DFT results

* TlInS2-II (R-3m): r2SCAN+rVV10 ε(0) 34.6; vs expt.: TlInS2 (C2/c): static permittivity 16 (single crystal, along c, approximate, weakly dependent on temperature and frequency)
* Li2PdP (F-43m): anisotropic Eliashberg theory in r2SCAN anisotropic Eliashberg T_c (r2SCAN) 6.4 K
* Cs3F7Pb2 (#62): r2SCAN, of the electrons alone, at long wavelengths optical index n 1.613, birefringence Δn 0.023
* Br3LiSr (#63): r2SCAN+rVV10 magnetization M 0.00 μB/atom
* InLi2Tl (#225): anisotropic Eliashberg theory in PBEsol anisotropic Eliashberg T_c 2.1 K
* NaNbO3 (R3c): r2SCAN, of the electrons alone, at long wavelengths optical index n 2.186, birefringence Δn 0.079
* ClOSb (#62): HSE06 calculated smallest valence-to-conduction band separation at the same k-point 3.97 eV
* Ca2NTl9 (#164): r2SCAN+rVV10 spin polarization of the current (negative for minority spin) 0.0 %, rms Fermi velocity 6.81 10⁵ m/s, minimum directional plasma frequency 1.46 eV, product of bulk resistivity and electron mean free path 20.3 10⁻¹⁶ Ω m², ρλ figure of merit along the optimum axis 14.4 10⁻¹⁶ Ω m², ρλ along the worst axis 104.9 10⁻¹⁶ Ω m²
* HfZrO4 (Pc): r²SCAN average volume per atom 11.3 A^3/atom
* AgBrSr (#129): r²SCAN energy width ΔE of the transparent range above the lowest plasmon resonance 0.00 eV, width of the spectral range with hyperbolic behavior 1.79 eV, C* 22, CIELAB lightness 77, a* value -9, b* value 20
* Mo6S8Sc (#148): r2SCAN+rVV10 magnetization M 0.00 μB/atom
* As2Ga2MgS2Se2 (#164): optB86b-vdW density 4.25 g/cm^3, energy relative to competing phases 91 meV atom⁻¹
* K2NNbO2 (#36): r2SCAN+rVV10 average volume per atom 19.8 A^3/atom
* Rb2BaNb2O7 (C2/m): HSE06 calculated energy band gap 3.14 eV
* Ag2LaSn2 (#139): r²SCAN magnetization M 0.00 μB/atom
* BeH3Na (#19): HSE06 calculated energy band gap 6.29 eV